Crystal & Symmetry & System & Method & Result \\
\hline
CoAgAl & P3m1, no. 156 & substitutional Cd impurity at the Ag site (CdAg), site fraction 1/9 & PBEsol & energy of substitution -0.08 eV \\
YSc2In3N6 & Cm, no. 8 & - & PBEsol & calculated widest gap in the density of states around EF 1.369 eV; calculated energy gap between occupied and unoccupied states 1.369 eV \\
NbWS4 & Cm & sheet, 2 layers & PBE & workfunction 5.91 eV \\
Ge3Si3N8 & R-3m, no. 166 & substitutional S impurity at the N site (SN) (next to 2 Ge and 2 Si), site fraction 1/16 & SevenNet-0+D3(BJ) (machine-learned potential) & energy of substitution 2.49 eV \\